First-principles data

Q: What does rev-vdW-DF2 give for the reaction Al(acac)I* → Al(acac)* + I* on Al/Sc-terminated Al3Sc(111) (acac: acetylacetonate) (remark: this method missed its lab check)?
A: The ETS − EIS, with the adsorbed reactant as initial state is 0.32 eV.

Q: What does RPBE//rev-vdW-DF2 give for the dissociation of adsorbed SiH2F2 into adsorbed SiHF2 and adsorbed H on the Si-terminated (021) surface of C49-TiSi2 (indexed with a < c < b) (remark: the reactant is unbound in this method, so this means little)?
A: The ETS − EIS, with the adsorbed reactant as initial state is 0.16 eV.

Q: What does r2SCAN+rVV10//rev-vdW-DF2 give for the HCN* → CN* + H* step on the Al-terminated γ-TiAl(110) slab (remark: the same calculation in rev-vdW-DF2 missed its lab check; the slab's lower magnetic state isn't used)?
A: The ETS − EIS, with the adsorbed reactant as initial state is 1.05 eV and the transition-state level on the energy profile, with the gas-phase reactant as zero is -1.58 eV.

Task: estimate the r2SCAN+rVV10//rev-vdW-DF2 result for the dissociation step H2(a) → 2 H(a) over Mo(110) with an adlayer of 2.3 C6H6 per nm² (surface cell area 1.75 nm²) (remark: the same calculation in rev-vdW-DF2 missed its lab check on clean surfaces' barriers).
Answer: ETS − EIS, with the adsorbed reactant as initial state 0.03 eV, ETS − E(separately adsorbed products) 1.05 eV and transition-state level on the energy profile, with the gas-phase reactant as zero -0.50 eV